Computed values

silicon (space group Fd-3m), brittle cleavage along a (100) sheet of As solutes occupying Si lattice sites, As areal density 1.69 nm⁻², i.e. 1 per 4 in-plane primitive cells, uncharged cell, interlayer spacing 1.36 Å at the cut by DFT (r2SCAN) → ideal work of separation (rigid, fully separated) 4.259 J m-2
elementary step CH<sub>3</sub>C(CH<sub>3</sub>)(O)NC(CH<sub>3</sub>)N* + * → CH<sub>3</sub>C(CH<sub>3</sub>)NC(CH<sub>3</sub>)N* + O* on Cu(111) by harmonic transition-state theory on rev-vdW-DF2 (remark: this method missed its lab check on barriers) → log10 k<sub>f</sub>(200 °C) in s⁻¹ 5.1, log10 k<sub>f</sub>(300 °C) in s⁻¹ 6.5, log10 k<sub>f</sub>(400 °C) in s⁻¹ 7.4, log10 of the reverse rate coefficient in s⁻¹ per surface site at 300 °C, for unit coverages of the reacting species 6.9
rhodium (space group Fm-3m), impurity-diffusion jump of one titanium atom into a neighboring rhodium vacancy, jump vector (0, 0.5, 0.5) in fractional coordinates, jump length 2.69 Å by PBEsol + a wind-force scattering model (remark: the same calculation in r2SCAN missed its lab check; its sign is often wrong in transition metals) → wind effective charge–resistivity product K for current along the hop direction (negative if the atom is pushed with the electrons) 78 uOhm cm
wz-GaN:Ca,Hf with 4.17% Ca and 4.17% Hf as percentages of all cation sites, σ = 0, single SQS configuration, Ga<sub>44</sub>Ca<sub>2</sub>Hf<sub>2</sub>N<sub>48</sub> by r2SCAN+rVV10 → Bader charge of Ga (average) 1.66 e, Bader charge of Ca (average) 1.45 e, Bader charge of Hf (average) 2.35 e, Bader charge of N (average) -1.68 e
reaction of adsorbed NH<sub>3</sub> with adsorbed Cl to form adsorbed NH<sub>2</sub> and adsorbed HCl on the Al-terminated (110) facet of Al<sub>3</sub>Ta by harmonic transition-state theory on optB88-vdW//rev-vdW-DF2 (remark: the same calculation in rev-vdW-DF2 missed its lab check on barriers; a lower minimum lies just before the saddle) → 200 °C forward rate constant per site at unit coverages, log10(k/s⁻¹) -0.9, 300 °C forward rate constant per site at unit coverages, log10(k/s⁻¹) 1.3, 400 °C forward rate constant per site at unit coverages, log10(k/s⁻¹) 2.9
unsupported 8-cation-layer Hf<sub>0.5</sub>Zr<sub>0.5</sub>O<sub>2</sub> (-101) slab cleaved from the monoclinic P21/c phase, Hf/Zr alternating plane by plane, lateral cell relaxed, areas of the unrelaxed cut, unpassivated by PBEsol on r2SCAN+rVV10 geometries (remark: not checked against measurements) → surface energy γ (mean of both faces) 1.36 J m-2, relative energy ΔE referenced to monoclinic P21/c bulk 371.4 meV per cation, magnitude of the vacuum potential step across the slab 0.00 eV
amorphous SiO<sub>2</sub> surface bearing 4.1 OH groups per nm², RuO4 adsorbed, A = 1.45 nm², P = 10 Pa by transition-state theory on ωB97M-V//r2SCAN+rVV10 (remark: not checked against measurements; one patch of a glass that a learned potential made; the slab has a lower form) → log10(equilibrium coverage) of the molecularly adsorbed species at 250 °C, as a fraction of sites and with reactions neglected -6.1
bare Ru(0001), reaction Hf(NMe2)4 → C8H23HfN4* + H* (by C-H scission; Hf(NMe2)4 = tetrakis(dimethylamido)hafnium) at a full inhibitor layer of hexafluoroacetylacetone (enol) (bound by Hhfac → C5HO2F6* + ½ H2; 2.5 per nm²), less one molecule per cell,, 1.57 nm² cell, gas at 10 Pa by transition-state theory on r2SCAN+rVV10 (remark: not checked against measurements; with estimated vibrations) → Arrhenius activation energy referenced to the adsorbed state at 250 °C 0.17 eV, base-10 logarithm of the Arrhenius A factor for reaction from the adsorbed precursor state in s⁻¹ at 250 °C 13.1, log10(k/s⁻¹) from the adsorbed state at 250 °C 11.5, base-10 logarithm of the reverse rate coefficient in s⁻¹ at 250 °C 8.9, log10 of the reaction probability per impingement at T = 250 °C 0.0
gas-phase reaction Fe(iPr-fmd)3 → Fe(iPr-fmd)2 + iPr-fmd, iPr-fmd: N,N'-diisopropylformamidinato by r2SCAN-D4//PBE0-D3(BJ) (remark: not checked against measurements; a ground state's spin is unsure) → BDE at 298 K 209.2 kJ mol⁻¹
bare Co(0001), ordered monolayer of the phosphonic acid C8H19O3P (R-PO(OH)2 → RPO3* + H2, R = octyl), 4.76 molecules per nm², 1 per cell by optB88-vdW on rev-vdW-DF2 geometries (remark: not checked against measurements) → SAM formation energy per molecule vs the unfunctionalized surface and gas-phase precursor (negative if exothermic) -2.45 eV
4H-silicon carbide (space group P6<sub>3</sub>mc), Si vacancy (V<sub>Si</sub>), at the h site of Si, total magnetic moment 2 μ_B for q = 0 and 3 μ_B for q = -1, metastable configuration for q = 0 by DD-r2SCAN (remark: may be a broken-symmetry spin state; such values missed their lab check) → energy released on relaxing charge state 0 from the equilibrium geometry of charge state -1 to its own 0.24 eV, Huang–Rhys factor in charge state 0, starting from the geometry of charge state -1 3.5, energy of the effective phonon mode at charge 0, 1D configuration coordinate for the 0/-1 transition 55 meV, energy released on relaxing charge state -1 from the equilibrium geometry of charge state 0 to its own 0.24 eV, Huang–Rhys factor in charge state -1, starting from the geometry of charge state 0 3.5, energy of the effective phonon mode at charge -1, 1D configuration coordinate for the 0/-1 transition 55 meV
an extra In atom in fluorosilicate glass (SiOF) with 7% F, charge 0, mean over cells' lowest sites by DFT (r2SCAN) (remark: this method missed its lab check; the glass is a bond-switching model) → distance from In to its nearest neighbor 2.89 Å
(10-14) MnCl<sub>2</sub> surface, reaction Mn(CO)2* + 2 Cl* → Mn vacancy + MnCl2(CO)2(g) at a top Mn atom (originally bonded to 5 Cl), A = 1.58 nm² per surface cell by rev-vdW-DF2//r2SCAN+rVV10 (remark: not checked against measurements; a state may be metastable; another spin state is close in energy) → desorption energy of the volatile etch product 1.57 eV
interstitial H in amorphous In-Sn-Zn oxide (In:Sn:Zn = 3:1:2), charge -1, with H bonded to Zn at 1.58 Å, In at 1.96 Å, and 2.49 Å from the nearest O by DFT (r2SCAN) (remark: a learned potential made the glass; this method's wavenumbers just missed their lab check) → harmonic ν<sub>max</sub> of H 1712 cm^-1, Bader atomic charge of H -0.41 e
the reaction Mo(PF3)6(g) + 9 N2H4(g) → Mo(s) + 9 N2(g) + 6 PH3(g) + 18 HF(g) by ωB97M-V with measured sublimation enthalpies (remark: this method missed its lab check) → reaction enthalpy ΔH at T = 298 K 4.44 eV
amorphous oxide of In and Zn in the atomic ratio 1:5, O atom (bonded to 1 In and 3 Zn; 3.00 Å from the defect) at an O vacancy holding one H (charge -1; as H on metal; the missing O was bonded to 4 Zn; nearest metals Zn at 1.8 Å, Zn at 1.9 Å, Zn at 2.4 Å, Zn at 2.6 Å and Zn at 3.2 Å) by DFT (r2SCAN) (remark: such values missed their lab check; a learned potential made the glass; it may ionize in a larger cell; metals trap two of the electrons, and in HSE06 such forms are almost never as stable as charge +1) → ¹⁷O quadrupolar coupling constant C_Q -1.08 MHz, electric field gradient asymmetry parameter 0.82
zinc-blende InP (space group F-43m), Nb on In's site, charge +2, no free-carrier scattering, 1e20 defects/cm³ by PBEsol (partly with r2SCAN force constants) + T-matrix and Boltzmann transport (remark: the same calculation in r2SCAN missed its lab check on dopants that give free carriers; from a small supercell, whose images affect the defect strongly) → mean phonon-defect scattering rate at 0.5 THz (mass perturbation only) 0.0022 ns⁻¹, mean phonon-defect scattering rate at 1 THz (mass perturbation only) 0.051 ns⁻¹, mean phonon-defect scattering rate at 1.5 THz (mass perturbation only) 0.64 ns⁻¹, mean phonon-defect scattering rate at 2 THz (mass perturbation only) 4.5 ns⁻¹, mean phonon-defect scattering rate at 3 THz (mass perturbation only) 1.2 ns⁻¹
L12 ScPt3 (space group Pm-3m), r2SCAN structure by HSE06 + Boltzmann transport with a constant mean free path (remark: not checked against measurements) → orbital magnetoresistance with the field perpendicular to the current (three-axis average, field × mean free path = 100 T nm) 0.91 %, orbital magnetoresistance with the field perpendicular to the current (three-axis average, field × mean free path = 1000 T nm) 27 %, orbital contribution to the longitudinal magnetoresistance at Bλ = 100 T nm, averaged over x, y and z 0.67 %, orbital contribution to the longitudinal magnetoresistance at Bλ = 1000 T nm, averaged over x, y and z 24 %
wz-AlN:In,La with 4.17% In and 4.17% La as percentages of all cation sites, σ = 0, single SQS configuration, Al<sub>44</sub>In<sub>2</sub>La<sub>2</sub>N<sub>48</sub> by r2SCAN+rVV10 → crystal volume per cation-sublattice site 21.85 Å3, ratio of lattice constants c/a 1.602, ⟨u⟩ 0.3819
wurtzite Al<sub>0.67</sub>Sc<sub>0.33</sub>N containing 8.33 at.% lanthanum relative to total cations, σ = 0, monodomain, single SQS configuration, Al<sub>28</sub>Sc<sub>16</sub>La<sub>4</sub>N<sub>48</sub> by hybrid DFT (HSE06) (remark: not checked against measurements) → piezoelectric stress coefficient e<sub>33</sub> 2.38 C/m2, piezoelectric stress coefficient e<sub>31</sub> -0.62 C/m2, piezoelectric stress coefficient e<sub>15</sub> -0.40 C/m2, e<sub>31</sub>,f -1.99 C/m2
β-Si<sub>3</sub>N<sub>4</sub>(0001) surface with OH and NH densities of 6.0 and 6.0 nm⁻², respectively, reaction EtOH → OEt* + H* (by O-H scission, opening one of the surface's Si-N bonds; EtOH = ethanol), slab cell with a surface area of 1.50 nm² by HSE06-D3(BJ)//r2SCAN+rVV10 (remark: r2SCAN+rVV10 missed its lab check on barriers; the slab has a lower form) → energy barrier with respect to the adsorbed state 2.37 eV, apparent activation energy relative to the separated reactants 1.62 eV
the gas-phase dissociation GaH3(PMe3) → GaH2(PMe3) + H by B2GP-PLYP-D3(BJ)//ωB97X-D3(BJ) (remark: not checked against measurements) → bond dissociation energy (BDE) at 0 K 3.38 eV
amorphous oxide with a metal composition of In:Ga:Zn = 2:2:1, O atom (bonded to 2 Ga and 1 Zn at 1.80 to 1.99 Å), defect-free quenched configuration #4 by LAK on r2SCAN geometries (remark: such values missed their lab check; a learned potential made the glass) → ¹⁷O quadrupolar coupling constant C_Q 4.43 MHz
gaseous ZrEt, name: ethylzirconium by ωB97M-V//ωB97X-D3(BJ) (remark: a ground state's spin is unsure) → ΔE<sub>elec</sub> (quartet − doublet) 0.16 eV